Calculated properties

- alpha-WO3 (P4/nmm), uniaxial strain ∥ [001]: +0.75%: r2SCAN+rVV10 (remark: doubtful) effective mass of electrons 0.26 m_0 [expt.: unstrained WO3 (P21/c): electron mass = 0.9 m_e (298 K, approximate value)]
- Mo2W2S3Te5 (Pm), +1.5% [100] uniaxial strain, lateral dimensions fixed: r2SCAN+D3(BJ) effective mass of electrons 0.64 m_0
- MnI2, ultrathin sheet: PBE effective mass of electrons 0.96 m_0
- AuBiO2 (P3m1): PBE effective mass of electrons 0.54 m_0
- 3C-SiC (F-43m), +1.5% uniaxial strain along [110], other dimensions held: PW91 (remark: doubtful: the result may have an error that comes from the set-up or the analysis) effective mass of electrons 0.29 m_0 [expt.: unstrained SiC (cubic, F-43m): electron mass = 0.345 m_e (average mass at X valley)]
- Al2Sc3N5 (Immm), +4.5% shear deformation between [100] and [001]: PBE effective mass of electrons 0.38 m_0
- orthorhombic SiS2: rev-vdW-DF2 effective mass of electrons 0.91 m_0
- AlSc3O6 (Cm), in the Ga3AlO6 lattice: PBEsol (remark: doubtful) effective mass of electrons 1.66 m_0
- Cd4TeSeS2 (Cm): PW91 effective mass of electrons 0.07 m_0
- Ag5Cl3I2 (Immm): PBEsol effective mass of electrons 0.20 m_0
- SnTiBa2O6 (P4/mmm), uniaxial strain ∥ [100]: +2%: PBEsol effective mass of electrons 0.39 m_0
- SnZr2Ba3O9 (Pmm2), in the Ba3Ti2SnO9 lattice: PBEsol effective mass of electrons 0.49 m_0
- Al5P4Sb (I-4): RPBE (remark: doubtful) effective mass of electrons 0.33 m_0
- ZnCdCaSe3 (P3m1): AM05 effective mass of electrons 0.12 m_0
- Mo2S3Te (Imm2), +1.6% uniaxial strain along [100], other dimensions held: PBE+D3(BJ) effective mass of electrons 0.61 m_0
- AlScO3 (Cm): SCAN effective mass of electrons 0.88 m_0
- Hf2CaBaO6 (I4mm): PW91 effective mass of electrons 0.59 m_0
- CSi3O8 (P3m1): r2SCAN+rVV10 effective mass of electrons 0.59 m_0
- V4SrCs2O12 (P4/mmm): PW91 effective mass of electrons 2.29 m_0
- Sb2Se3 (Pnma): PBEsol+D3(BJ) (remark: doubtful: the k-points may have missed a band edge, or a crossing of bands) effective mass of electrons 0.50 m_0 [expt.: electron mass = 2.2 m_e]
- PbCd5Se5Te (Cm): PBEsol effective mass of electrons 0.33 m_0
- Mg3Hf2O7 (Cmc21): r2SCAN effective mass of electrons 0.46 m_0
- SnPbO2, ultrathin sheet, in-plane uniaxial ε = +1%, ⊥ shortest lattice translation: optB88-vdW (remark: doubtful: the result may have an error that comes from the set-up or the analysis) effective mass of electrons 0.55 m_0
- Ga4SnSe7 (Pc), uniaxial strain ∥ [001]: +1%: r2SCAN effective mass of electrons 0.29 m_0
- Mg2HfGeO6 (R3): PBE effective mass of electrons 0.48 m_0
- HfAl2SrO6 (Imm2), under biaxial strain of +1.6% in the (001) plane: r2SCAN effective mass of electrons 1.24 m_0
- Mo3WS8 (P-6m2): GFN1-xTB (tight binding) (remark: doubtful: it relaxed to a cell whose proportions differ from the given one's by over 8%) effective mass of electrons 0.90 m_0
- SnTiSr2O6 (P4/mmm): PBEsol (remark: doubtful) effective mass of electrons 0.64 m_0
- Ca2GeO4 (P63mc): PBE effective mass of electrons 0.43 m_0
- KAuBrI (R3m), at 1.5 GPa: PBE (remark: doubtful: the gap is so narrow that the bands may be inverted) effective mass of electrons 0.05 m_0
- Sn3SSe5 (P3m1): PBE effective mass of electrons 0.30 m_0
- B12GeC2 (Cm), +2.4% [001] uniaxial strain, lateral dimensions fixed: GLLB-SC (remark: doubtful) effective mass of electrons 0.41 m_0